When the aqueous cleavage of the Hf-O bond of Hf(OH)3-OHf(OH)3 (a cluster model of HfO2) by H3PO4 (2 further explicit waters, etchant at 1 mol/L, a path on which the metal first binds the new group) is calculated with PBE0-D3(BJ)/SMD//B3LYP-D4 (remark: this method missed its lab check; the metal has fewer neighbors than in many solids, so may react far more easily than its film; the metal may hold too few waters; ωB97M-V's barriers on metals are below measured ones; forms with a further bridge, which can be much lower, were left out), the Gibbs energy of activation at 25 °C taken as the largest increase from the reactants or any preceding minimum is 44.2 kJ mol⁻¹ and the log10(k<sub>Eyring</sub>/s⁻¹) per bond at 25 °C with 1 mol/L etchant is 5.0.
When the aqueous oxidation of the Si-H bond of Si(OH)3-H by H2O2 with F⁻ (3 further explicit waters, etchant at 1 mol/L, its parts already together, multistep oxidation) is calculated with ωB97M-V/C-PCM//B3LYP-D4 (remark: this method missed its lab check; probably too high, as this functional overestimates saddles with a long O-O bond), the Gibbs energy of activation at 25 °C taken as the largest increase from the reactants or any preceding minimum is 96.0 kJ mol⁻¹ and the base-10 logarithm of the per-bond Eyring rate in s⁻¹ at 25 °C and a pre-associated etchant concentration of 1 mol L⁻¹ is -4.0.
We ran ωB97M-V/SMD//B3LYP-D4 on aqueous-phase rupture of the Hf–N linkage in HfF<sub>3</sub>-NH<sub>2</sub>, a molecular model of surface-oxidised hafnium nitride, by water alone (hydrolyzed in pure water, 3 more waters included explicitly) (remark: this method missed its lab check; the metal has fewer neighbors than in many solids, so may react far more easily than its film; the metal may hold too few waters; ωB97M-V's barriers on metals are below measured ones) and found that its Gibbs energy of activation at 25 °C taken as the largest increase from the reactants or any preceding minimum is 42.2 kJ mol⁻¹ and its log10 of the Eyring rate constant per bond (s⁻¹) in pure water at 25 °C is 5.4.
When the aqueous cleavage of the Si-N bond of SiF3-NHSi(NH2)3 (a cluster model of silicon nitride) by H3PO4 (3 further explicit waters, etchant at 1 mol/L, associative path) is calculated with ωB97M-V/C-PCM//B3LYP-D4 (remark: this method missed its lab check; ωB97M-V's Si-N barriers are far below those from measured etch rates), the Gibbs energy of activation at 25 °C taken as the largest increase from the reactants or any preceding minimum is 38.9 kJ mol⁻¹ and the log10(k<sub>Eyring</sub>/s⁻¹) per bond at 25 °C with 1 mol/L etchant is 6.0.
We ran ωB97M-V/C-PCM//B3LYP-D4 on the aqueous cleavage of the Si-N bond of Si(SiH3)3-NHSiH3 (a cluster model of silicon-rich nitride) by water (3 further explicit waters, in pure water, associative path) (remark: this method missed its lab check; ωB97M-V's Si-N barriers are far below those from measured etch rates) and found that its Gibbs energy of activation at 25 °C taken as the largest increase from the reactants or any preceding minimum is 112.0 kJ mol⁻¹ and its log10 of the Eyring rate constant per bond (s⁻¹) in pure water at 25 °C is -6.8.
When OH⁻-induced Si–C bond scission in Si(OH)<sub>3</sub>–CH<sub>3</sub> (low-k OSG cluster model) in aqueous solution (microsolvated by 4 extra waters, 1 mol/L etchant, associative route) is calculated with ωB97M-V/C-PCM//B3LYP-D4 (remark: this method missed its lab check; B3LYP-D4 and ωB97M-V disagree, so the saddle may be misplaced), the Gibbs energy of activation at 25 °C taken as the largest increase from the reactants or any preceding minimum is 128.0 kJ mol⁻¹ and the log10(k<sub>Eyring</sub>/s⁻¹) per bond at 25 °C with 1 mol/L etchant is -9.6.
When the aqueous cleavage of the Si-C bond of Si(OH)F2-CH2SiH3 (a cluster model of SiC or SiCO) by HF with H3O⁺ (explicit solvation by 3 extra waters, 1 molar etchant in preassociated form, associative channel, distinct from the lowest channel identified) is calculated with PBE0-D3(BJ)/SMD//B3LYP-D4 (remark: this method missed its lab check), the Gibbs energy of activation at 25 °C taken as the largest increase from the reactants or any preceding minimum is 155.2 kJ mol⁻¹.
We ran LC-ωPBE-D3(BJ)/SMD//B3LYP-D4 on the ScCl<sub>2</sub>(H<sub>2</sub>O)-NHSc(OH)<sub>2</sub>(H<sub>2</sub>O) + H<sub>2</sub>O<sub>2</sub>(aq) Sc-N bond-cleavage step without O-O scission, on a cluster model of ScN (plus 3 explicit H2O, etchant conc. 1 M, route beginning with attachment of the incoming group to the metal) (remark: this method missed its lab check; rough, as its top isn't a saddle; the metal has fewer neighbors than in many solids, so may react far more easily than its film; the metal may hold too few waters; ωB97M-V's barriers on metals are below measured ones; forms with a further bridge, which can be much lower, were left out) and found that its Gibbs energy of activation at 25 °C taken as the largest increase from the reactants or any preceding minimum is 61.7 kJ mol⁻¹ and its log10(k<sub>Eyring</sub>/s⁻¹) per bond at 25 °C with 1 mol/L etchant is 2.0.
We ran PBE0-D3(BJ)/SMD//B3LYP-D4 on the aqueous peroxyacetic-acid oxidation of the Si-C bond in the SiC-or-SiCO model cluster SiF<sub>3</sub>-CH<sub>2</sub>SiH<sub>3</sub> (3 extra explicit H2O, [etchant] = 1 M, multistep oxidation, not the lowest path found) (remark: this method missed its lab check) and found that its Gibbs energy of activation at 25 °C taken as the largest increase from the reactants or any preceding minimum is 108.1 kJ mol⁻¹.
We ran PBE0-D3(BJ)/SMD//B3LYP-D4 on the aqueous cleavage of the Si-C bond of SiF3-CH=CH2 (a cluster model of a low-k film, as made or after a plasma) by F⁻ (3 additional explicit H₂O, etchant at 1 mol L⁻¹, alternative pathway (associative) rather than the lowest found) (remark: this method missed its lab check; rough, as a constrained structure stands in for a saddle) and found that its Gibbs energy of activation at 25 °C taken as the largest increase from the reactants or any preceding minimum is 110.4 kJ mol⁻¹.
When aqueous acidic Si–N hydrolysis in a silicon nitride cluster model (ring SiF<sub>2</sub>NH(SiH<sub>2</sub>NH)<sub>3</sub>, site SiF<sub>2</sub>-NH, acid H<sub>3</sub>O⁺) (3 additional explicit H₂O, etchant at 1 mol L⁻¹, alternative pathway (associative) rather than the lowest found) is calculated with LC-ωPBE-D3(BJ)/SMD//B3LYP-D4 (remark: this method missed its lab check; a structure keeps a stray imaginary mode; ωB97M-V's Si-N barriers are far below those from measured etch rates), the Gibbs energy of activation at 25 °C taken as the largest increase from the reactants or any preceding minimum is 55.8 kJ mol⁻¹.
When breaking of the Ge–O bond of cluster Ge(GeH<sub>3</sub>)<sub>2</sub>(OH)–OGeH<sub>3</sub> (model of the native oxide on germanium) by H<sub>3</sub>PO<sub>4</sub> in water (microsolvated by 3 extra waters, 1 mol/L etchant, associative route) is calculated with ωB97M-V/C-PCM//B3LYP-D4 (remark: this method missed its lab check), the Gibbs energy of activation at 25 °C taken as the largest increase from the reactants or any preceding minimum is 68.6 kJ mol⁻¹ and the log10(k<sub>Eyring</sub>/s⁻¹) per bond at 25 °C with 1 mol/L etchant is 0.8.